Simulation summary

According to HISS, a Ge dangling bond back-bonded to three Ge atoms near the HfO₂/Ge(001) interface (0.7 Å into the Ge from interface 2, the lower (001) face of Ge against HfO2, total charge 0, reaction: Ge-H + H′2 → Ge-H′ + HH′) (remark: one path at one site in one model; an end point may not be fully relaxed; the path dips below its start; not checked against measurements) has an energy of the initial state with respect to a lone neutral passivated site and a free H₂ molecule of 0.07 eV.

At the r2SCAN+rVV10 level, an O dangling bond with one Si backbond close to the interface of SiO₂ on Si(110) (5.7 Å into the amorphous SiO2 from interface 1, total charge 0, reaction: O-H + H′2 → O-H′ + HH′) (remark: one path at one site in one model; the same calculation in HSE06 missed its lab check) shows an energy of the initial state with respect to a lone neutral passivated site and a free H₂ molecule of -0.06 eV, an energy of the activated complex (ref. charge-neutral passivated site alone and free H₂) of 2.66 eV and a product-state energy referenced to the isolated neutral passivated defect and gaseous H₂ of -0.06 eV.